Computed values

Crystal & Space group & System & Method & Remark & Result \\
\hline
monoclinic KNO$_{2}$ & Cm & mobile holes (h⁺) & HSE06+SOC & - & S (300 K, doping 1e+18 cm⁻³) 724 μV/K; S (300 K, doping 1e+19 cm⁻³) 526 μV/K; S (300 K, doping 1e+20 cm⁻³) 329 μV/K; S (300 K, doping 1e+21 cm⁻³) 147 μV/K \\
monoclinic Sn$_{2}$GeS$_{4}$ & Cm & - & r²SCAN+rVV10 & has imaginary modes & maximum imaginary frequency in the phonon spectrum (given as negative) -53 cm^-1; highest phonon frequency ω$_{max}$ 421 cm^-1; highest LO phonon frequency at Γ 420 cm^-1 \\
monoclinic Au$_{3}$SnP$_{7}$ & P2$_{1}$/m & mobile holes (h⁺) & HSE06+SOC & - & peak τ-scaled power factor σS²/τ at 300 K 8.5 ×10¹⁰ W/(m K² s); peak τ-scaled power factor σS²/τ at 600 K 20 ×10¹⁰ W/(m K² s); peak τ-scaled power factor σS²/τ at 900 K 31 ×10¹⁰ W/(m K² s) \\
monoclinic CsAuSe$_{3}$ & C2/c & mobile holes (h⁺) & HSE06+SOC & - & S (300 K, doping 1e+18 cm⁻³) 506 μV/K; S (300 K, doping 1e+19 cm⁻³) 311 μV/K; S (300 K, doping 1e+20 cm⁻³) 137 μV/K; S (300 K, doping 1e+21 cm⁻³) 65 μV/K \\
orthorhombic CsFe$_{2}$S$_{3}$ & Cmcm & absolute temperature 300 K & r²SCAN+rVV10 & - & frequency below which phonons contribute 50% of κ$_{L}$ in 100 nm grains 72 cm^-1; frequency below which phonons contribute 90% of κ$_{L}$ in 100 nm grains 179 cm^-1 \\
rhombohedral SrZnCr$_{2}$O$_{8}$ & R$\bar{3}$ & absolute temperature 300 K & r²SCAN & - & frequency at 50% cumulative lattice thermal conductivity 52 cm^-1; frequency at 90% cumulative lattice thermal conductivity 269 cm^-1 \\
CaFe2O4-type SrY$_{2}$O$_{4}$ & - & Y 3d photoelectron line, reference: yttrium, in space group 194 & r²SCAN & - & binding energy relative to the valence band maximum 154.56 eV; core-level shift (CLS) -1.24 eV; ΔBE (initial-state contribution) -3.62 eV; final-state contribution to the core-level shift 2.38 eV \\
tetragonal Al$_{2}$CS & I$\bar{4}$2d & absolute temperature 600 K & r²SCAN & - & κ$_{lat}$ 28 W/m·K; κ$_{lat}$ without phonon-isotope scattering 28 W/m·K; lattice thermal conductivity κ$_{L}$ for 100 nm grains 17 W/m·K; lattice thermal diffusivity α$_{L}$ 11 mm²/s; C$_{V}$ 2.48 MJ/(m³ K); heat-capacity-weighted anharmonic linewidth (% of frequency) 0.81 \\
orthorhombic YOF & Pnma & conduction-band electrons & r²SCAN+SOC & - & S (300 K, doping 1e+18 cm⁻³) -421 μV/K; S (300 K, doping 1e+19 cm⁻³) -230 μV/K; S (300 K, doping 1e+20 cm⁻³) -91 μV/K; S (300 K, doping 1e+21 cm⁻³) -96 μV/K \\
rhombohedral Ba$_{3}$MgRhO$_{6}$ & R$\bar{3}$c & - & r²SCAN & without LO-TO splitting & highest Γ-point phonon frequency 600 cm^-1 \\
orthorhombic Cu$_{3}$NbTe$_{2}$S$_{2}$ & Cmm2 & - & HSE & - & ε$_{inf}$ 6.87; refractive index (RI) 2.62; birefringence magnitude 0.216; sub-bandgap reflectance 0.200; electronic part of the polarisability (α$_{el}$) 29.7 Å³ per formula unit \\
tetragonal TbIrSi$_{3}$ & I4mm & conduction-band electrons & r²SCAN+SOC & The undoped crystal's own electrons and holes change the coefficient by 10 μV/K or more up to 10²¹ per cm³ at 300 K, up to 10²¹ at 600 K and up to 10²¹ at 900 K, and the second set's often at heavier doping and lower temperature too. Those values, of which some even have their sign reversed, hang on the overlap, and on giving electrons and holes the same relaxation time. In the DFT code and without spin-orbit coupling, HSE06 gives these bands no gap & S (900 K, doping 1e+18 cm⁻³) 5 μV/K; S (900 K, doping 1e+19 cm⁻³) 5 μV/K; S (900 K, doping 1e+20 cm⁻³) 5 μV/K; S (900 K, doping 1e+21 cm⁻³) 3 μV/K \\